compound & space group & system & functional & calculated electronic band gap [eV] \\
\hline
Ga4Al3PAs6 & R3m & -1.5% uniaxial strain along [0001] & DD-r2SCANH & 1.84 \\